formula	symmetry	case	theory	result
monoclinic ScAs3O9	#9	temperature: 600 K	r2SCAN meta-GGA	median phonon MFP for thermal transport 15 nm; median phonon group velocity (heat-carrying modes) 2.3 km s⁻¹; thermal-conductivity-weighted median phonon lifetime 5.3 ps
monoclinic RbCr3O8	#12	-	r2SCAN+U	average self-force constant of Rb 31 N/m; average self-force constant of Cr 763 N/m; average self-force constant of O 274 N/m